First-principles data

[transition-state theory on HSE06-D3(BJ)//r2SCAN+rVV10] model native oxide of Cu: Cu2O(100), bridging OH coverage 5.6 per nm², reaction O-[C4H12NSi]* + HfCl4 → O-HfCl3* + [C4H12NSi]Cl at a full inhibitor layer of bis(dimethylamino)dimethylsilane (bound by SiMe2(NMe2)2 + H* → SiC4H12N* + C2H7N; 1.4 per nm²), 1.43 nm² supercell, gas pressure 10 Pa (remark: not checked against measurements; with estimated vibrations): log10 of the net turnover frequency in s⁻¹ at 150 °C, neglecting competing reactions = -14.4, log10 of the net turnover frequency in s⁻¹ at 250 °C, neglecting competing reactions = -9.2, log10 of the net turnover frequency in s⁻¹ at 350 °C, neglecting competing reactions = -5.8
[r2SCAN] ordered PbZr0.5Ti0.5O3 in No. 160, P at an interstitial site (P_i) (remark: the guest may have taken a host atom's site): nearest-neighbor P-Ti distance (charge state -3) = 2.37 Å
[LDA] wurtzite GaN with Sc on 25% of the cation sites, (0001) film at -2% biaxial strain, one quasi-random Ga36Sc12N48 cell, uniform polarization reversal through the layered hexagonal structure: switched charge density along c divided by two (P_s) = 133.5 μC cm⁻²
[r2SCAN+rVV10] Ir single atom + V_Se(top) in free-standing 1T-PtSe2 monolayer (remark: this method missed its lab check; may not be converged): E_TS (through-sheet penetration, free atom = 0) = -2.41 eV, transition-state energy of through-layer migration, bulk iridium as reference = 5.17 eV, transition-state energy for passing through the sheet, relative to an adatom on the pristine sheet = 1.42 eV
[r2SCAN+rVV10//rev-vdW-DF2] reaction of adsorbed WCl6 with adsorbed SiH3 to form adsorbed WCl5 and SiH3Cl on W(110) (remark: this method puts whole depositions too far uphill): energy of reaction with all species adsorbed separately = -3.26 eV
[DD-r2SCAN] 3C-SiC in F-43m, vacancy of C, in its lowest form at each charge (remark: not checked against measurements): relaxation volume in charge state 0 = -2.0 Å³, (dE_f/dε_∥)_min over orientations, (001) biaxial strain, tension positive, q = 0 = -90 meV/%, max. slope of formation energy vs. (001) biaxial tensile strain across orientational variants of the defect, charge 0 = 295 meV/%, strain derivative of the defect formation energy for uniaxial stress along [110] (tensile strain positive), charge state 0, minimum over defect orientations = -48 meV/%, strain derivative of the defect formation energy for uniaxial stress along [110] (tensile strain positive), charge state 0, maximum over defect orientations = 157 meV/%
[transition-state theory on optB88-vdW//r2SCAN+rVV10] amorphous HfO2 surface with an OH density of 6.7 nm⁻², reaction O-H* + HfCl4 → O-HfCl3* + HCl at a full inhibitor layer of bis(dimethylamino)dimethylsilane (bound by SiMe2(NMe2)2 + H* → SiC4H12N* + C2H7N; 1.7 per nm²), 1.19 nm² supercell, gas pressure 10 Pa (remark: not checked against measurements; one patch of a glass that a learned potential made; with estimated vibrations): Arrhenius E_a of the reaction from the adsorbed state at 250 °C = 1.51 eV, log10 of the first-order rate constant for reaction of the adsorbed species, in s⁻¹, at 250 °C = -1.4, log10 of the reactive sticking probability at 250 °C = -0.1
[PBEsol + defect scattering theory] Mo in No. 229, substitutional Sb dopant (Sb_Mo): Δρ_0/c in the dilute limit = 6.21 μΩ cm per at.%
[PBEsol] wurtzite AlN with Ga on 12.5% of the cation sites and Y on 12.5% of the cation sites, stress-free, one quasi-random Al36Ga6Y6N48 cell, single domain (remark: not checked against measurements): piezoelectric stress coefficient e33 = 1.72 C/m2, piezoelectric stress coefficient e31 = -0.69 C/m2, piezoelectric stress coefficient e15 = -0.40 C/m2, piezoelectric modulus e31,f of a laterally clamped film = -1.40 C/m2
[r2SCAN] beta-Ga2O3 in No. 12, O vacancy neighboring substitutional Ge on the Ga site (V_O–Ge_Ga), +1 charge state, on the oxygen site coordinated by 3 Ga at 1.84 to 1.94 Å and the gallium site coordinated by 4 O at 1.84 to 1.87 Å: Q_O (Bader, single atom at r = 3.1 Å from the defect centre) = -1.30 e, Q_O (Bader, single atom at r = 3.4 Å from the defect centre) = -1.29 e, avg. Bader charge (2 O sites, 3.6 Å from defect center) = -1.29 e, Q_Ga (Bader, single atom at r = 3.9 Å from the defect centre) = 1.92 e
[r2SCAN] Si3Ge (P-4m2) with Bi on 0.694% of the Si sites (2.5×10²⁰ cm⁻³), ordered alloy, periodic array of neutral dopants, site beside 2 Si and 2 Ge, at the undoped r2SCAN lattice, site symmetry mm2, no spin-orbit coupling (remark: not checked against measurements; another form is close in energy, and other methods may prefer it; the sampled k-points may miss some valleys): E_F − E_C (undoped host with the same number of electrons in jellium) = 0.252 eV
[r2SCAN+rVV10//rev-vdW-DF2] reaction Ru(CH2CHCH2)2(cod)* → Ru(CH2CHCH2)2* + cod* on Ru(0001), cod: 1,5-cyclooctadiene (remark: the same calculation in rev-vdW-DF2 missed its lab check; it probably has a faster way to split; only an estimate, as no saddle converged): E_a from the adsorbed reactant = 1.52 eV, apparent activation barrier, referenced to the gas-phase reactant = -0.36 eV
[r2SCAN+rVV10] Si44N62H26 model of a-SiN:H with 20% hydrogen content, one NH3 molecule, at one cell's bottleneck, in a ring of 7 Si and 7 N atoms, centred 1.45 Å from the nearest atom of the undisturbed glass, closest contact H to H 1.67 Å, at the transition state (remark: the glass is a bond-switching model; bonds of the glass change; for the intact gas, which may also react with the glass; a lower path may be missing): net molecular charge (Bader) = -0.01 e, largest bond distance within the molecule = 1.020 Å, maximum atomic displacement of the glass = 1.26 Å, glass deformation energy E_def = 1.62 eV, deformation energy E_def remaining after guest removal = 0.22 eV
[HISS] an O vacancy with added H and F near the interface of amorphous HfO2 on amorphous In2O3, 0.6 Å into the amorphous In2O3 from interface 1 (remark: one site in one model; its depth differs with its charge; not checked against measurements): binding energy (positive if bound) relative to a free H atom and a free F atom (Fermi level at the CBM of amorphous In2O3) = 8.27 eV
[PBEsol on r2SCAN+rVV10 geometries] a free-standing (011) film of 8 cation layers cut from polar orthorhombic (Pca21) ZrO2, polar axis c, with 1 H2O taken up on each face per 38 Å² cell (remark: not checked against measurements; it may have no barrier to the lower form; sensitive to the arrangement of H; only metastable): E_vac(P+ face) − E_vac(P− face) = -1.75 eV
[harmonic transition-state theory on r2SCAN+rVV10//rev-vdW-DF2] the reaction CH3NCH* → CH2NCH* + H* on Si-terminated NiSi2(111) (remark: the same calculation in rev-vdW-DF2 missed its lab check on barriers; the surface itself rearranges): log10 of the site-normalized backward rate constant in s⁻¹ at unit coverages, 300 °C = 6.2